Compound; Symmetry; Case; Method; Result; measured
orthorhombic Cs2MgBrClI2; Immm, No. 71; -; HSE06 hybrid DFT; calculated Eg^dir 4.400 eV; -
CdHg2SnTe4; I-4; -; HSE06 hybrid DFT; "calculated Eg^dir 1.541 eV; harmonic average of the effective mass of holes over crystal directions 0.624 m_0"; -
c-indium oxide; -; +3% (111) biaxial strain, out-of-plane dimension fixed; HSE06 hybrid DFT; calculated Eg^dir 2.236 eV; unstrained In2O3 (cubic bixbyite, Ia-3): optical gap = 3.75 eV
trigonal CaInSiH; P3m1, No. 156; in the unit cell of CaInGeH; HISS; calculated Eg^dir 1.895 eV; -
monoclinic CdHg3O4; Pm, No. 6; -; HSEsol+SOC; calculated Eg^dir 2.042 eV; -
monoclinic Mg2BeO3; Cc, No. 9; -; HSEsol+SOC; "calculated Eg^dir 5.922 eV; harmonic average of the effective mass of holes over crystal directions 1.143 m_0"; -
tetragonal Cd2SnGeN4; I-4, No. 82; -; B3LYP; "calculated Eg^dir 1.466 eV; Voigt–Reuss–Hill shear modulus 65.73 GPa; polycrystalline Young's modulus (Hill) 169.8 GPa; c11 197.8 GPa; c12 103.3 GPa; c13 112.0 GPa"; -
rhombohedral GaAl3BP5; R3m, No. 160; -; DFT (PBEsol); calculated Eg^dir 0.896 eV; -
trigonal RbPbTlBr6; P312, No. 149; +1.5% (11-20) biaxial strain, out-of-plane dimension fixed; r2SCAN meta-GGA; calculated Eg^dir 1.899 eV; -
trigonal Sc2YAl3N6; P3m1, No. 156; -; DD-RSH-CAM; calculated Eg^dir 2.722 eV; -
TaBiV2O10; Amm2; on the lattice of TaNbV2O10; evGW0@r2SCAN; calculated Eg^dir 2.732 eV; -
rhombohedral Mg2Cd3S3Se2; R3m, No. 160; -1.5% equibiaxial strain in (0001); r2SCAN meta-GGA; calculated Eg^dir 1.397 eV; -